crystal & space group & system & functional & calculated band-gap energy [eV] \\
\hline
GaRhTiW & Imm2 & - & HISS & 0.00 \\
tetrataenite (FeNi) & - & -1.5% uniaxial strain along [100] & PBEsol & 0.00 \\
ZrRhPt & P63/mmc & - & OFR2 & 0.00 \\
ordered NbAs0.25P0.75 & Pmm2 & -1.5% biaxial strain in the (001) plane & HSE06 & 0.00 \\